DFT results

r2SCAN+rVV10 gives BiHgCs in Cmcm a net spin moment of 0.00 μB per atom.
rev-vdW-DF2 gives NbKO2 in P-6m2 an E_f of -2.30 eV per atom.
DFT-HSE06 predicts that NaBC4O8 in I-42m has a calculated E_gap of 5.48 eV.
PBEsol, of the electrons alone, at long wavelengths predicts that Li2NaBN2 in I4/mmm has a n of 1.863 and a double refraction of 0.252.
DFT-r2SCAN predicts that Zr3Os in P4/mmm has a transport spin polarization (negative if minority spins dominate) of 0.0 %, a smallest unscreened plasma frequency for any polarisation direction of 4.06 eV, a largest principal value of the plasma frequency tensor of 5.30 eV, a ρλ product of 10.2 10⁻¹⁶ Ω m², a minimum ρλ over the transport axes of 8.7 10⁻¹⁶ Ω m² and a worst-axis ρλ product of 15.4 10⁻¹⁶ Ω m².
r2SCAN, of the electrons alone, at long wavelengths gives HfTi2S6 in P21/m a n of 3.324 and a double refraction of 1.443.
r2SCAN, of the electrons alone predicts that BeCN2 in R3m has a n of 2.026 and a double refraction of 0.350.
r2SCAN+rVV10 gives TlCsCl2 in Fm-3m a net spin moment of 0.00 μB per atom.